HSE06 hybrid DFT gives ZrVMo2N4 [P-1] (remark: doubtful: it includes the strain energy of another functional's geometry) an energy measured from that of the P2/m ordering with an unlike-pair fraction of 44% of -37.01 meV per atom.